Calculated properties

ordered Cs0.75Rb0.25I (space group Pm-3m) | DFT (LDA) | RbI–CsI mixing energy (Fm-3m endmembers as reference): 7.442 meV per atom